DFT results

Crystal, Case, Theory, Remark, Result
F/γ-TiAl(110) (Al-terminated), cell cross-section 1.37 nm^2, optB88-vdW//rev-vdW-DF2, not checked against measurements; lies above a mixture of thinner and denser layers in rev-vdW-DF2, "mean formation energy per adsorbate (4.4 per nm², against F2(g)) -4.48 eV"
an adlayer of SiF on Si-terminated HfSi(210) (axes b < c < a), 1.07 nm² cell, optB88-vdW//rev-vdW-DF2, not checked against measurements; lies above a mixture of thinner and denser layers in rev-vdW-DF2, "mean formation energy per adsorbate (1.9 per nm², against HF(g), SiH4(g) and H2(g)) -1.44 eV; mean formation energy per adsorbate (5.6 per nm², against HF(g), SiH4(g) and H2(g)) -1.40 eV"
overlayer of OH on Si-terminated MnP-type RhSi(011) (axes b < a < c), cell cross-section 1.58 nm^2, RPBE//rev-vdW-DF2, not checked against measurements; the surface itself rearranges; lies above a mixture of thinner and denser layers in rev-vdW-DF2, "mean formation energy per adsorbate (6.3 per nm², against H2O(g) and H2(g)) -0.68 eV; mean formation energy per adsorbate (7.6 per nm², against H2O(g) and H2(g)) -0.54 eV; mean formation energy per adsorbate (10.1 per nm², against H2O(g) and H2(g)) -0.31 eV; mean formation energy per adsorbate (12.6 per nm², against H2O(g) and H2(g)) -0.18 eV"
overlayer of Br atoms on ε-TaN(10-11) (N termination), cell cross-section 1.12 nm^2, optB88-vdW//rev-vdW-DF2, not checked against measurements; the surface itself rearranges, "mean formation energy per adsorbate (8.9 per nm², against Br2(g)) -1.95 eV; mean formation energy per adsorbate (10.7 per nm², against Br2(g)) -1.58 eV"